Sn2As3 (R-3m); optB86b-vdW; net magnetic moment μ: 0.00 μ_B/atom
tantalum triselenide (Pnma, orthorhombic); optB86b-vdW; net magnetic moment μ: 0.00 μ_B/atom
C40 TiSi2 (P6222); DFT (r2SCAN); net magnetic moment μ: 0.00 μ_B/atom
CuTe2 (Pnma); DFT (PBEsol); net magnetic moment μ: 0.00 μ_B/atom
IrAlSi (iridium aluminum silicide) (Cmce, orthorhombic); DFT (r2SCAN); net magnetic moment μ: 0.00 μ_B/atom
KTaO2 (potassium tantalum oxide) (R3m, rhombohedral); DFT (r2SCAN); net magnetic moment μ: 0.00 μ_B/atom
KNbWO6 (potassium niobium tungsten oxide) (P2, monoclinic); r²SCAN+U; net magnetic moment μ: 0.00 μ_B/atom
Zn4PtO5 (zinc platinum oxide) (P42/mmc, tetragonal); DFT (r2SCAN); net magnetic moment μ: 0.00 μ_B/atom